First-principles data

1. ordered CuIn0.5Al0.5Te2 (100) surface (I-42m, tetragonal), film thickness 6.1 Å: HSE06 calculated band gap 1.7 eV
2. BaCuFeGa5 (C2/m, monoclinic): HSE06 calculated band gap 0.0 eV